r²SCAN with HSE06 band edges predicts that a vacancy on the Ga sublattice in AgZn₂GaSe₄ (space group I4̄2m, #121) (remark: further charges may be stable) has a number of unpaired electrons (q = +1) of 0.00, a number of unpaired electrons (q = 0) of 1, a number of unpaired electrons (q = -1) of 2, a number of unpaired electrons (q = -2) of 1 and a number of unpaired electrons (q = -3) of 0.00.